Relaxed structures from a DFT study of Bi on P's site at the In core of the 90° Shockley partial in InP (F-43m)

They can include metastable forms and reference structures, such as a clean host or a free molecule. Learned potentials proposed many of the starting structures, and made any amorphous part.

The defect in the dipole's cell (BiIn288P287, charge +2), relaxed in r2SCAN:
576
Lattice="20.4103 -20.5032 0.021 22.9027 20.5032 -0.0398 0 0 16.707" pbc="T T T"
P 11.431 -10.702 0.035
In 13.844 -9.804 0.007
In 28.277 -9.82 0.001
P 21.138 -7.261 0.007
P 28.303 -7.268 0.007
In 8.945 -6.402 0.005
In 16.34 -6.405 0.008
In 23.546 -6.396 0.004
In 30.7 -6.429 0.026
P 30.779 -3.865 0.01
P 37.685 -3.93 -0.002
P 8.845 -3.837 0.041
P 16.517 -3.85 0.029
P 23.697 -3.837 0.002
In 3.894 -3.008 0.008
In 18.956 -2.986 0.018
In 26.103 -2.959 -0.005
P 3.464 -0.464 0.003
P 19.346 -0.448 0.03
In 21.758 0.442 -0.003
P 36.877 2.929 -0.008
P 22.071 2.988 0
In 17.386 3.903 -0.003
In 24.49 3.862 -0.007
P 31.884 6.348 0.04
P 17.438 6.442 0.009
P 24.597 6.416 -0.003
In 34.312 7.223 -0.003
In 19.833 7.28 -0.002
In 27.019 7.256 0
P 12.649 9.805 -0.012
P 19.834 9.828 0.006
P 27.05 9.818 -0.008
In 15.044 10.636 0.034
In 22.23 10.684 -0.009
In 29.471 10.663 0.003
P 22.169 13.24 -0.017
P 29.434 13.23 -0.019
In 17.389 14.027 -0.004
In 24.571 14.086 -0.027
P 24.401 16.642 -0.036
In 19.628 17.492 -0.035
In 31.867 3.77 0.114
P 15.003 13.18 0.09
In 14.577 0.591 0.203
In 33.181 -3.088 0.288
P 33.931 -0.618 0.9
In 12.04 0.647 1.385
P 36.003 -0.633 1.738
In 12.667 -6.29 2.043
P 12.733 -3.69 1.951
P 30.05 -0.501 2.007
In 4.656 0.433 2.05
In 25.389 0.445 1.996
In 40.837 0.447 2.038
P 11.45 3.073 1.97
In 6.748 3.918 1.998
In 13.816 3.977 2.039
In 9.073 7.279 2.04
P 22.835 20.057 2.044
P 17.622 -17.508 2.086
In 20.027 -16.644 2.089
P 19.91 -14.093 2.089
P 27.084 -14.052 2.073
In 15.028 -13.272 2.097
In 22.31 -13.231 2.088
P 15.04 -10.691 2.096
P 22.284 -10.679 2.088
P 29.451 -10.686 2.087
In 31.858 -9.892 2.091
In 10.219 -9.786 2.112
In 17.465 -9.829 2.098
In 24.681 -9.816 2.087
P 31.841 -7.359 2.096
P 17.523 -7.263 2.107
P 24.722 -7.265 2.088
P 10.236 -7.195 2.092
In 19.949 -6.407 2.098
In 27.121 -6.42 2.088
P 27.23 -3.865 2.078
P 5.188 -3.843 2.094
P 20.115 -3.848 2.113
In 36.506 -3.145 2.1
In 7.624 -3.016 2.144
In 22.536 -2.969 2.09
In 29.624 -3.04 2.095
In 15.275 -2.949 2.072
P 7.118 -0.466 2.066
P 22.946 -0.428 2.069
In 18.24 0.43 2.14
P 4.394 2.985 2.058
P 18.495 2.981 2.093
P 25.709 2.991 2.067
In 35.544 3.708 2.08
In 28.165 3.82 2.074
In 20.897 3.852 2.091
P 35.513 6.302 2.072
P 20.999 6.407 2.09
P 28.243 6.388 2.082
P 13.845 6.498 2.082
In 30.677 7.228 2.131
In 16.255 7.277 2.097
In 23.402 7.273 2.086
P 16.244 9.816 2.119
P 23.43 9.831 2.082
P 30.706 9.812 2.094
In 18.637 10.665 2.096
In 25.84 10.682 2.079
P 18.58 13.214 2.095
P 25.796 13.244 2.067
In 20.965 14.082 2.075
In 28.21 14.096 2.069
P 20.817 16.637 2.058
In 23.195 17.507 2.052
In 34.222 -6.538 2.225
P 15.842 -0.447 2.168
P 33.034 2.877 2.251
P 34.158 -4.001 2.41
In 32.351 0.411 2.652
P 12.054 -0.341 3.916
In 28.83 0.427 4.039
In 37.076 0.42 3.987
In 11.605 -2.884 4.111
P 26.447 -0.441 4.133
P 39.556 -0.441 4.051
In 1.129 0.436 4.147
P 14.9 2.99 4.13
P 36.851 2.961 4.147
P 7.929 3.153 4.14
In 39.285 3.837 4.126
In 10.361 3.914 4.083
P 10.262 6.45 4.134
P 24.425 16.644 4.136
In 19.619 17.523 4.131
P 21.232 -17.517 4.173
In 23.621 -16.647 4.171
P 16.276 -14.108 4.177
P 23.503 -14.1 4.175
In 18.693 -13.248 4.176
In 25.887 -13.23 4.168
P 11.424 -10.692 4.191
P 18.68 -10.69 4.178
P 25.852 -10.688 4.175
In 28.25 -9.865 4.173
In 13.834 -9.775 4.171
In 21.09 -9.829 4.177
P 21.145 -7.274 4.178
P 28.248 -7.328 4.178
P 13.863 -7.184 4.152
In 30.659 -6.59 4.19
In 16.317 -6.374 4.188
In 23.549 -6.404 4.175
In 9.026 -6.298 4.183
P 30.639 -4.069 4.168
P 23.699 -3.85 4.171
P 37.689 -3.908 4.204
P 16.434 -3.808 4.198
P 9.059 -3.682 4.174
In 3.923 -3.007 4.173
In 18.906 -2.971 4.185
In 26.101 -2.986 4.165
P 3.55 -0.453 4.161
P 19.347 -0.437 4.245
In 14.598 0.431 4.195
In 21.785 0.437 4.182
In 7.807 0.677 4.15
P 29.358 2.945 4.184
P 22.083 2.986 4.17
In 17.313 3.836 4.172
In 24.504 3.854 4.158
P 31.88 6.345 4.242
P 17.403 6.392 4.186
P 24.613 6.416 4.167
In 19.804 7.25 4.177
In 34.311 7.223 4.161
In 12.656 7.299 4.17
In 27.033 7.272 4.167
P 12.636 9.832 4.178
P 19.826 9.804 4.179
P 27.075 9.842 4.163
In 15.049 10.617 4.214
In 22.222 10.673 4.171
In 29.497 10.712 4.173
P 22.169 13.231 4.162
P 29.498 13.298 4.152
In 17.388 14.042 4.189
In 24.569 14.086 4.154
In 31.851 3.766 4.333
P 15.02 13.153 4.267
In 32.923 -3.125 4.491
P 32.251 -0.638 5.129
P 30.172 -0.634 5.95
P 36.118 -0.506 6.134
In 40.808 0.435 6.136
In 11.39 0.638 6.12
In 29.584 -3.126 6.242
In 7.636 -3.001 6.21
In 25.359 0.46 6.247
P 4.403 2.99 6.239
P 11.46 3.13 6.239
In 28.13 3.851 6.245
P 35.561 6.389 6.246
In 9.075 7.289 6.227
P 25.803 13.244 6.24
In 20.968 14.092 6.247
In 28.217 14.098 6.236
P 20.817 16.65 6.219
In 23.198 17.519 6.213
P 22.841 20.07 6.177
P 17.601 -17.517 6.255
In 20.014 -16.656 6.257
P 19.9 -14.102 6.266
P 27.087 -14.04 6.265
In 15.071 -13.228 6.264
In 22.302 -13.241 6.264
P 15.056 -10.66 6.252
P 22.276 -10.687 6.268
P 29.453 -10.676 6.262
In 31.855 -9.866 6.293
In 10.22 -9.792 6.278
In 17.481 -9.82 6.262
In 24.672 -9.824 6.263
P 17.536 -7.261 6.257
P 24.708 -7.274 6.268
P 31.842 -7.332 6.303
P 10.234 -7.2 6.274
In 19.959 -6.407 6.263
In 27.109 -6.448 6.269
In 12.671 -6.318 6.263
P 20.123 -3.853 6.251
P 27.192 -3.897 6.266
P 5.202 -3.837 6.252
P 12.739 -3.718 6.268
In 36.498 -3.051 6.277
In 22.543 -2.977 6.257
In 15.255 -2.918 6.303
P 7.139 -0.442 6.273
P 22.951 -0.438 6.263
In 4.675 0.439 6.256
In 18.095 0.439 6.304
P 18.479 2.98 6.262
P 25.69 3.002 6.255
In 20.892 3.843 6.253
In 35.638 3.832 6.274
In 6.751 3.933 6.274
In 13.891 3.924 6.253
P 20.999 6.402 6.262
P 28.232 6.41 6.263
P 13.842 6.457 6.252
In 16.249 7.268 6.278
In 23.405 7.267 6.253
In 30.664 7.255 6.306
P 16.243 9.809 6.302
P 23.434 9.828 6.256
P 30.701 9.83 6.268
In 18.639 10.654 6.267
In 25.846 10.679 6.252
P 18.59 13.202 6.267
In 34.234 -6.527 6.371
P 15.607 -0.367 6.395
P 33.219 2.934 6.431
P 34.184 -3.986 6.488
In 33.84 0.459 6.823
P 10.545 -0.487 8.196
In 29.127 0.432 8.192
In 37.358 0.4 8.164
P 21.224 -17.518 8.341
In 23.61 -16.641 8.345
P 23.51 -14.089 8.347
In 13.847 -9.812 8.347
In 28.277 -9.814 8.349
P 13.9 -7.237 8.325
In 16.342 -6.404 8.347
P 8.855 -3.836 8.313
P 16.523 -3.847 8.322
In 3.92 -2.992 8.335
In 11.294 -2.982 8.29
In 18.962 -2.984 8.342
In 26.103 -2.959 8.346
P 39.745 -0.455 8.269
P 19.354 -0.445 8.334
P 26.639 -0.433 8.262
In 1.121 0.434 8.315
In 21.764 0.445 8.326
P 36.879 2.93 8.343
P 22.074 2.991 8.344
P 29.39 2.971 8.311
P 7.949 3.06 8.33
In 24.492 3.864 8.341
In 39.289 3.852 8.318
P 24.599 6.419 8.348
P 10.264 6.492 8.321
In 34.311 7.223 8.337
In 12.672 7.284 8.348
P 12.652 9.815 8.347
P 27.051 9.822 8.347
In 22.237 10.693 8.344
P 29.436 13.236 8.333
P 22.18 13.25 8.336
In 24.583 14.098 8.329
P 24.424 16.657 8.297
In 19.631 17.493 8.318
P 16.279 -14.093 8.358
In 18.696 -13.236 8.357
In 25.89 -13.191 8.35
P 11.43 -10.702 8.358
P 18.674 -10.676 8.358
P 25.874 -10.648 8.35
In 21.086 -9.819 8.356
P 21.138 -7.261 8.359
P 28.302 -7.264 8.358
In 8.949 -6.405 8.366
In 23.547 -6.396 8.357
In 30.701 -6.428 8.38
P 30.779 -3.864 8.366
P 37.687 -3.928 8.352
P 23.698 -3.837 8.353
P 3.568 -0.437 8.36
In 8.19 0.525 8.394
P 15.021 3.117 8.359
In 17.402 3.914 8.363
In 10.308 3.97 8.356
P 31.884 6.348 8.389
P 17.447 6.453 8.365
In 19.841 7.288 8.354
In 27.02 7.26 8.353
P 19.842 9.837 8.359
In 15.049 10.641 8.392
In 29.472 10.667 8.36
P 15.005 13.185 8.445
In 17.392 14.03 8.351
In 31.866 3.77 8.465
In 33.18 -3.087 8.644
In 14.568 0.606 8.56
P 33.929 -0.618 9.256
In 12.101 0.62 9.89
P 36.003 -0.63 10.091
P 12.851 -3.746 10.255
In 7.522 -2.873 10.318
In 25.384 0.444 10.345
P 17.625 -17.507 10.434
In 20.031 -16.644 10.435
P 19.912 -14.092 10.439
P 27.081 -14.044 10.425
In 15.028 -13.271 10.448
In 22.312 -13.231 10.437
P 15.037 -10.69 10.445
P 22.284 -10.678 10.44
P 29.447 -10.661 10.439
In 10.227 -9.82 10.447
In 17.462 -9.825 10.448
In 24.682 -9.815 10.442
P 24.719 -7.263 10.443
P 10.254 -7.242 10.424
In 19.947 -6.403 10.447
In 27.118 -6.418 10.441
In 12.687 -6.332 10.395
P 27.225 -3.862 10.432
P 5.154 -3.832 10.427
In 22.531 -2.967 10.437
In 29.62 -3.039 10.449
In 15.36 -2.933 10.391
P 30.045 -0.499 10.362
P 22.94 -0.426 10.411
In 40.853 0.449 10.374
P 4.376 3.007 10.414
P 18.523 2.99 10.447
P 25.707 2.989 10.417
P 11.447 3.054 10.401
In 35.544 3.71 10.43
In 28.163 3.816 10.426
In 6.737 3.92 10.412
In 20.917 3.86 10.441
In 13.812 3.969 10.421
P 35.51 6.305 10.418
P 21.009 6.415 10.443
P 28.241 6.382 10.434
P 13.851 6.494 10.448
In 9.058 7.31 10.405
In 23.41 7.279 10.439
P 23.434 9.838 10.436
P 30.705 9.801 10.446
In 18.641 10.669 10.449
In 25.843 10.689 10.434
P 18.585 13.219 10.448
P 25.806 13.253 10.422
In 20.97 14.087 10.428
In 28.223 14.106 10.425
P 20.83 16.643 10.407
In 23.212 17.513 10.395
P 22.856 20.063 10.363
In 31.859 -9.886 10.451
P 31.843 -7.353 10.451
P 17.519 -7.256 10.453
P 20.106 -3.842 10.453
In 36.508 -3.142 10.455
P 15.924 -0.431 10.472
P 7.183 -0.337 10.534
In 18.301 0.437 10.46
In 4.742 0.472 10.454
In 30.675 7.221 10.482
In 16.259 7.279 10.455
P 16.248 9.819 10.474
In 34.224 -6.534 10.58
P 33.033 2.877 10.603
P 34.161 -3.998 10.766
In 32.348 0.412 11.006
P 12.42 -0.353 12.254
In 37.082 0.423 12.336
In 11.954 -2.831 12.45
P 39.564 -0.439 12.39
In 28.823 0.425 12.394
P 21.216 -17.516 12.526
In 23.601 -16.635 12.527
P 16.275 -14.104 12.53
P 23.499 -14.089 12.528
In 18.694 -13.244 12.527
In 25.891 -13.233 12.528
P 11.424 -10.703 12.545
P 18.676 -10.685 12.53
P 25.851 -10.687 12.53
In 28.244 -9.855 12.529
In 13.834 -9.785 12.528
In 21.088 -9.826 12.53
P 21.139 -7.268 12.532
P 28.246 -7.319 12.533
P 13.872 -7.196 12.515
In 30.658 -6.586 12.545
In 9.035 -6.436 12.544
In 16.321 -6.368 12.54
In 23.544 -6.401 12.53
P 30.638 -4.066 12.522
P 23.687 -3.846 12.526
In 3.914 -2.979 12.527
In 18.918 -2.966 12.539
In 26.092 -2.986 12.52
P 3.523 -0.436 12.496
P 26.436 -0.44 12.488
In 1.115 0.438 12.485
In 21.797 0.437 12.535
P 29.355 2.942 12.538
P 14.958 3.009 12.487
P 22.091 2.986 12.525
P 36.851 2.965 12.498
P 7.879 3.084 12.491
In 24.508 3.85 12.512
In 39.287 3.839 12.476
In 17.347 3.858 12.527
In 10.258 3.955 12.487
P 17.421 6.409 12.541
P 24.61 6.41 12.52
P 10.257 6.489 12.482
In 34.311 7.215 12.514
In 12.655 7.301 12.533
In 19.817 7.261 12.531
In 27.029 7.259 12.52
P 12.641 9.834 12.534
P 19.83 9.813 12.533
P 27.061 9.824 12.517
In 22.225 10.679 12.525
In 29.481 10.682 12.527
P 22.172 13.236 12.516
P 29.48 13.257 12.508
In 17.391 14.045 12.542
In 24.572 14.09 12.508
P 24.423 16.648 12.488
In 19.628 17.525 12.481
P 37.697 -3.904 12.556
P 16.45 -3.801 12.552
Bi 9.137 -3.565 12.561
P 19.364 -0.433 12.594
In 14.802 0.452 12.572
P 31.879 6.34 12.596
In 15.051 10.621 12.57
P 15.024 13.157 12.621
In 8.345 0.551 12.691
In 31.849 3.762 12.686
In 32.923 -3.123 12.845
P 32.249 -0.636 13.483
In 10.831 0.581 13.988
P 30.17 -0.633 14.304
P 36.123 -0.503 14.485
In 40.798 0.433 14.485
P 11.433 3.029 14.531
P 22.826 20.068 14.519
P 17.594 -17.517 14.61
In 20.006 -16.655 14.613
P 19.898 -14.1 14.62
P 27.081 -14.06 14.622
In 15.07 -13.226 14.622
In 22.301 -13.239 14.619
P 15.053 -10.657 14.616
P 22.274 -10.685 14.622
P 29.448 -10.666 14.616
In 31.853 -9.866 14.645
In 17.479 -9.815 14.618
In 24.673 -9.824 14.618
P 17.531 -7.254 14.616
P 24.706 -7.273 14.622
In 19.956 -6.402 14.621
In 27.107 -6.448 14.626
In 12.681 -6.321 14.623
P 5.121 -3.866 14.629
P 27.189 -3.896 14.62
P 20.112 -3.846 14.62
In 29.581 -3.125 14.595
In 22.535 -2.975 14.618
In 36.501 -3.05 14.627
P 6.932 -0.384 14.638
P 22.941 -0.435 14.63
In 4.572 0.466 14.624
In 25.352 0.457 14.608
P 4.363 3.013 14.6
P 18.498 2.982 14.618
P 25.688 2.999 14.613
In 20.905 3.845 14.611
In 28.128 3.846 14.601
In 35.639 3.834 14.629
In 6.74 3.898 14.588
In 13.824 3.866 14.581
P 13.837 6.417 14.599
P 21.002 6.402 14.617
P 28.23 6.404 14.617
P 35.56 6.392 14.606
In 9.059 7.299 14.573
In 16.234 7.252 14.629
In 23.406 7.263 14.608
P 23.428 9.822 14.61
P 30.701 9.818 14.622
In 18.633 10.648 14.621
In 25.838 10.67 14.605
P 18.587 13.198 14.62
P 25.793 13.232 14.593
In 20.964 14.089 14.6
In 28.21 14.078 14.591
P 20.817 16.647 14.574
In 23.199 17.517 14.57
In 10.23 -9.825 14.651
P 31.843 -7.331 14.655
P 10.254 -7.248 14.656
In 34.235 -6.526 14.723
P 12.82 -3.727 14.681
In 15.311 -2.922 14.692
In 18.151 0.439 14.678
In 30.662 7.246 14.662
P 16.239 9.798 14.655
P 34.186 -3.984 14.84
In 7.465 -2.872 14.783
P 15.694 -0.38 14.792
P 33.219 2.934 14.785
In 33.844 0.46 15.175
P 10.537 -0.44 16.365
In 29.127 0.432 16.547
In 37.359 0.399 16.52
In 11.261 -2.906 16.611
P 39.746 -0.455 16.627
P 26.639 -0.433 16.619
In 10.295 3.943 16.6
P 21.209 -17.517 16.704
In 23.596 -16.637 16.705
P 16.279 -14.094 16.714
P 23.506 -14.086 16.709
In 18.695 -13.236 16.711
In 25.89 -13.199 16.696
P 18.674 -10.676 16.712
P 25.874 -10.654 16.706
In 21.086 -9.819 16.71
P 13.895 -7.227 16.7
In 1.05 0.432 16.685
In 8.17 0.468 16.657
P 7.941 3.02 16.66
P 29.391 2.971 16.667
P 15.005 3.102 16.691
In 39.287 3.851 16.675
P 10.257 6.472 16.653
In 12.663 7.271 16.678
